Calculated properties

* Ni7Ge (space group P-6m2): revTPSS density of states within about 0.4 eV of the Fermi level 1.323 states/eV per atom, spin polarisation near the Fermi level -45.27 %, largest spin moment on one atom 0.588 μB
* Ti6SnSb2 (space group P-62m): LDA density of states within about 0.2 eV of the Fermi level 0.741 states/eV per atom
* Au6Sn3Bi (space group Cmc21), (100) surface, 9.3 Å film: HLE17 density of states within about 0.2 eV of the Fermi level 0.317 states/eV per atom
* CoPtNi2Al4 (space group I4/mmm), neutral Al vacancy, 32-atom cell, from the pure elements: SCAN+rVV10 (remark: doubtful: it includes the strain energy of another functional's geometry) formation energy 2.86 eV